BEEF-vdW on rev-vdW-DF2 geometries run on pristine m-HfO2(001), ordered monolayer of the carboxylic acid C13H10O2 (R-COOH → RCOO* + H*, R = biphenyl-4-yl, H* on a surface anion), 3.79 molecules/nm², 2 per cell (remark: not checked against measurements; the surface may rebuild to a lower form; includes a rearrangement of the surface) finished: per-molecule reaction energy ΔE_r (from the uncoated surface and gaseous reactant, ΔE_r < 0 favorable) = -2.29 eV
RPBE on r2SCAN geometries run on CoSn (P6/mmm), shear displacement of 1/3[2-1-10] across the (01-10) slip plane, glide plane in the 1.51 Å interlayer gap (remark: not checked against measurements) finished: unstable stacking-fault energy, relaxed only along the normal = 1213 mJ/m²
r2SCAN run on gallium phosphide, H–Si defect pair (H_{i}–Si_{Ga}), charge state 0 (remark: such values missed their lab check, which had only other elements; one k-point can split like atoms by about 0.3 eV) finished: initial-state contribution to the P 2p XPS binding-energy shift from the pristine crystal, averaged over 3 atoms 2.3 Å from the defect centre = 0.15 eV, initial-state contribution to the Ga 2p XPS binding-energy shift from the pristine crystal, averaged over 3 atoms 2.9 Å from the defect centre = -0.01 eV, initial-state P 2p BE shift vs. pristine bulk (one atom, 3.4 Å from defect center) = -0.08 eV, initial-state contribution to the P 2p XPS binding-energy shift from the pristine crystal, averaged over 3 atoms 3.5 Å from the defect centre = -0.01 eV, initial-state contribution to the Ga 2p XPS binding-energy shift from the pristine crystal, averaged over 4 atoms 4.1 Å from the defect centre = 0.04 eV, initial-state contribution to the P 2p XPS binding-energy shift from the pristine crystal, averaged over 3 atoms 5.2 Å from the defect centre = -0.04 eV
rev-vdW-DF2 run on the reaction Al(CH3CH(CH2)CH3)(Cp)* → Al(Cp)* + CH3CH(CH2)CH3* on Al/Cu-terminated θ-CuAl2(101) (remark: this method missed its lab check) finished: activation energy from the adsorbed reactant = 0.65 eV
PBEsol on HSE06 geometries run on β-gallium oxide, Li–N defect pair (Li_{i}–N_{O}), charge +1, spin 1/2, on the O site with 3 Ga at a mean 1.87 Å, about C1 symmetry, nucleus: Ga with 3 O at 1.84 to 1.87 Å and 1 N at 1.89 Å, 1.89 Å from the atom with the most spin (remark: the isotropic part lacks core polarization) finished: gallium-69 contact hyperfine constant = -114 MHz, ⁶⁹Ga anisotropic hyperfine parameter b (A∥ = a + 2b) = 2.76 MHz
r2SCAN on HSE06 geometries run on baddeleyite (zirconia), Ge–C defect pair (Ge_{Zr}–C_{O}), charge -1, spin 1/2, on the O site with 4 Zr at a mean 2.21 Å, about C1 symmetry, nucleus: Zr with 6 O at 2.07 to 2.29 Å and 1 C at 2.50 Å, 2.5 Å from the atom with the most spin (remark: this charge is never the stable one; the isotropic part is numerically unsure by about 3 MHz; the isotropic part lacks core polarization; in a test radical the isotropic part was over 25% off the all-electron value) finished: ⁹¹Zr isotropic hyperfine coupling constant = -5.32 MHz
HSE06 on r2SCAN geometries run on amorphous In-Ga-Zn-O (In:Ga:Zn = 3:1:1), O atom (bonded to 4 In; 3.19 Å from the defect) at an O vacancy (charge 0; the missing O was bonded to 2 In, 1 Ga and 1 Zn; nearest metals Ga at 1.4 Å, In at 2.0 Å, In at 2.2 Å, Zn at 2.6 Å and Ga at 3.2 Å) (remark: such values missed their lab check; a learned potential made the glass; it may ionize in a larger cell) finished: NQCC C_Q for ¹⁷O = -2.66 MHz
r2SCAN run on tantalum diboride (P6/mmm), vacancy-mediated migration of K, substituting for Ta, as a complex with a vacant Ta site finished: Bader charge on K in the most stable configuration = 0.46 e, magnetic moment of K in the lowest-energy state = 0 μ_B, ΔV_rel (ground state) = 2.2 Å3, shortest K-B distance in the lowest-energy state = 2.48 Å, shortest K-Ta distance in the lowest-energy state = 3.11 Å
r2SCAN run on platinum dialuminide (Fm-3m), vacancy-mediated migration of Pd, substituting for Al, as a complex with a vacant Al site (remark: not checked against measurements) finished: solute–vacancy binding energy (positive = attractive) = 0.61 eV
HSE06 run on a P vacancy with added H near the interface of Al2O3 on In-terminated InP(001), 2.0 Å into the InP from interface 1, the upper cation-terminated (001) face of InP against Al2O3 (remark: one site in one model; one charge is only metastable; the passivant doesn't stay bonded at the defect; includes a wider rearrangement of the stack; its depth differs with its charge; this method missed its lab check) finished: thermodynamic charge transition level ε(+2/+1) referenced to the InP valence band maximum = 1.43 eV
PBEsol ΔSCF on r2SCAN geometries run on HfZrO4 (Pc), Mg on Hf's site next to Ta on Hf's site, polar orthorhombic phase, Hf and Zr in alternate (001) planes, charge -1, atom: O with 1 Ta at 1.87 Å, 1 Zr at 2.22 Å and 1 Mg at 2.28 Å, 1.9 Å from the defect (remark: such values missed their lab check) finished: O 1s binding energy shift with respect to the corresponding site in the pristine bulk = 0.09 eV, O 1s core-level binding energy shift relative to the average over O sites in the perfect crystal = -0.14 eV
r2SCAN molecular dynamics run on WSe2, recoiling W atom, 2H polytype, bonded to 6 Se, 150-atom cell at 0 K, at r2SCAN+rVV10's lattice, kicked about 3° off [-1010], 38° from pointing at a bonded neighbour, on a line that passes 1.6 Å from the W atom 2.9 Å ahead (remark: not checked against measurements; from the kinematics of one head-on collision with a free atom) finished: minimum incident Xe ion energy to transfer the threshold displacement energy (any surviving defect) = 42.2 eV, knock-on threshold E_th (incident electron energy, any stable defect) = 1430 keV
BEEF-vdW + harmonic transition-state theory on rescaled rev-vdW-DF2 geometries and vibrations run on inward diffusion of N at the stepped Ru(10-15) surface, the most weakly bound atom of an adsorbed layer of 4.9 N atoms/nm² (5 per cell), with the others left on the surface, from its most stable site on the surface to that up to 2.15 Å deep (remark: not checked against measurements; a lower route may have been missed) finished: log₁₀(k/s⁻¹) at 200 °C = -4.3, log₁₀(k/s⁻¹) at 300 °C = -1.3, log₁₀(k/s⁻¹) at 400 °C = 0.8
r2SCAN run on single H at an O vacancy in amorphous In-Ga-Sn-Zn-O with atomic ratio In:Ga:Sn:Zn = 2:1:1:2, charge: +1, H–Zn bond: 1.66 Å, H–Ga bond: 1.74 Å, nearest O to H: 2.70 Å (remark: a learned potential made the glass; this method's wavenumbers just missed their lab check) finished: maximum harmonic vibrational wavenumber of H = 1551 cm-1, Bader atomic charge of H = -0.47 e
r2SCAN+rVV10 run on Pbcn TiO2 (100) slab model (α-PbO2 prototype, 6 cation layers, no substrate), indexed with a = 4.5 Å, b = 5.5 Å, c = 4.9 Å, coverage of 1 H2O per 27 Å² on each surface (remark: not checked against measurements) finished: cation-plane spacing d(1–2), numbered from the outermost plane, mean of top and bottom = 2.266 Å, cation-plane spacing d(2–3), numbered from the outermost plane, mean of top and bottom = 2.260 Å, cation-plane spacing d(3–4), numbered from the outermost plane, mean of top and bottom = 2.265 Å
DD-RSH-CAM run on silicon carbodiimide nitride (Aea2), Sn substitutional on C finished: ZPL position for electron capture by a center of charge 0 = 3.91 eV, lattice relaxation energy for electron capture by the 0 charge state = 1.53 eV, mean phonon energy ħω for electron capture at q = 0 = 64 meV, classical electron capture barrier ΔE_b (initial charge 0) = 0.93 eV, emission peak energy for radiative electron capture in charge state 0 = 2.38 eV, photoluminescence linewidth at 300 K for recombination of a conduction-band electron with the defect in charge state 0 = 0.80 eV
HSE06 run on BN (F-43m), C on B's site next to a vacancy of N, charge +1, spin 1/2, about C3v symmetry, nucleus: B with 4 N at 1.55 to 1.59 Å, 2.54 Å from the atom with the most spin, mean of 6 alike finished: C_Q(¹¹B) = 0.45 MHz, EFG asymmetry (V_xx − V_yy)/V_zz = 0.26, Voronoi spin population of the atom = 0.002 electrons, local p-channel spin population (PAW-sphere projection) = 0.001 electrons
HSE06 run on interstitial O near the interface of SiO2 on 4H-SiC(1-100), 5.5 Å into the 4H-SiC from interface 2, bonded to 1 C + 1 Si at charge 0, bonded to 4 Si at charge -2 (remark: one site in one model; shallow levels aren't counted; its depth differs with its charge) finished: favored charge state with the Fermi energy at the 4H-SiC VBM = 0.00 e, thermodynamically stable charge state with the Fermi level at the 4H-SiC CBM = -2 e
PBEsol ΔSCF on r2SCAN geometries run on amorphous Al2O3 layer between (110)-oriented molybdenum electrodes with an additional 6.2 oxygen atoms per square nanometre, O atom (bonded to 3 Al at 1.75 to 1.94 Å; 2.4 Å from the defect's centre; 3.0 Å into the amorphous Al2O3 from the electrode's outer plane) at an O vacancy (1.2 Å outside the electrode's outer plane) in a stack (remark: atoms' shifts narrowly missed their lab check; one small model of the interface; the stack has a lower, rebuilt form) finished: O 1s core-level shift relative to the same atom in the defect-free structure = -0.07 eV, O 1s binding-energy shift excluding final-state screening, vs. the same atom with no defect = 0.31 eV, core-hole screening contribution to the O 1s shift with respect to the same atom in the absence of the defect = -0.38 eV
r2SCAN run on 4H-SiC (P63mc), C on Si's site next to F on C's site, 4H polytype, charge -1, on the C site with 4 Si at 1.88 to 1.90 Å and the Si site with 4 C at 1.89 to 1.90 Å, atom: F with 1 Si at 1.62 Å, part of the defect finished: F Bader charge q (ground state) = -0.92 e
r2SCAN run on amorphous In-Ga-Zn-O (In:Ga:Zn = 2:1:1), In atom (bonded to 7 O; 3.93 Å from the defect) at an O vacancy holding one H (charge +1; as H on metal; the missing O was bonded to 3 In and 1 Zn; nearest metals In at 2.0 Å, Zn at 2.0 Å, In at 2.3 Å, In at 2.4 Å and Ga at 3.2 Å) (remark: such values missed their lab check, which had only other elements; a learned potential made the glass) finished: ¹¹⁵In quadrupolar coupling constant C_Q = 240 MHz, electric-field-gradient (EFG) asymmetry η = 0.89
ωB97M-V//ωB97X-D3(BJ) run on pre-reaction complex of the gas-phase protolysis Si(CH3)2(OH)2 + H2O → Si(CH3)(OH)3 + CH4, total electron spin 0 (remark: not checked against measurements) finished: relative enthalpy ΔH at 298 K (isolated reactants taken as zero) = -26.6 kJ mol⁻¹
r2SCAN with a full core hole run on amorphous In-Ga-Zn-O (In:Ga:Zn = 1:3:2), O atom (neighbours Ga at 1.88 Å (which has 5 O), Ga at 2.01 Å (5 O), Ga at 2.03 Å (5 O), Zn at 2.18 Å (5 O)), pristine structure from quench run 7, 1 eV line broadening, absolute energy scale set by the measured peak of ZnO (remark: not checked against measurements; a learned potential made the glass) finished: O K-edge absorption intensity at the top of peak 1 of 2 (as a cross section) = 1.49 Mb, X-ray absorption cross-section σ at the 2nd of 2 O K-edge peaks = 0.84 Mb
DD-r2SCAN run on gallium arsenide, Ta interstitial, N↑ − N↓ equivalent to 2 μB at q = +1 and 1 μB at q = 0 (remark: such values missed their lab check) finished: vertical defect-to-conduction-band transition energy, initial charge 0 = 0.28 eV, vertical PL energy, valence band hole captured by the defect at q = 0 = 1.07 eV